Simulation summary

Q: What does r2SCAN shifted to the HSE06 gap give for BaSc(AsO₄)₂ [C2/m]?
A: The refractive index at 589 nm at 17° to the c axis is 1.72, the nb(589 nm) is 1.73 and the index of refraction at 589 nm along a principal axis tilted 23° from a is 2.09.

Q: What does r2SCAN shifted to the HSE06 gap+SOC give for PbZn(SeO₄)₂ [R3̄]?
A: The n⊥c (λ = 589 nm) is 2.01 and the refractive index nc at 589 nm is 1.95.

Task: estimate the r2SCAN shifted to the HSE06 gap result for Li₂IrCuH₆ [P3̄m1].
Answer: n⊥c (λ = 589 nm) 1.99 and refractive index nc at 589 nm 2.27

Q: What does r2SCAN+rVV10 shifted to the HSE06 gap give for Cs₃Dy₂ScTe₆ [C2/m]?
A: The RI (λ = 589 nm, ⊥ ab plane) is 2.65, the nb(589 nm) is 2.92 and the refractive index for 589 nm light polarised parallel to the a-axis is 2.92.